{"formula": "Si1 Sn1", "sg": "No. 221", "xc": "PET-OMAD-S (machine-learned potential)", "energy per atom referenced to the P2/c structure [meV per atom]": 166.2}